DFT (r2SCAN) gives C substituting for O, with F added, near the a-HfO2/a-InGaZnO4 interface (0.9 Å into the amorphous InGaZnO4 from interface 1) (remark: one site in one model; includes a wider rearrangement of the stack; an unsure charge correction; not checked against measurements) a binding energy (positive if bound) relative to interstitial F 5.0 Å into the amorphous InGaZnO4 (Fermi level at the CBM of amorphous InGaZnO4) of 1.39 eV.